DFT-r2SCAN run on Ca2Ni2GaC [Immm] (remark: metallic, and in good metals electrons carry most of the heat) finished: bulk-to-shear modulus ratio = 2.14, P-wave velocity V_P = 5.56 km s⁻¹, shear sound velocity = 2.98 km s⁻¹, v_m = 3.33 km s⁻¹, Debye characteristic temperature = 380 K, κ_min = 0.94 W/(m K)
DFT-r2SCAN run on magnesium rhodium antimonide Mg6RhSb2 [P-62m] (remark: metallic, and in good metals electrons carry most of the heat) finished: bulk-to-shear modulus ratio = 2.63, P-wave velocity V_P = 4.42 km s⁻¹, shear sound velocity = 2.22 km s⁻¹, v_m = 2.49 km s⁻¹, Debye characteristic temperature = 266 K, κ_min = 0.63 W/(m K)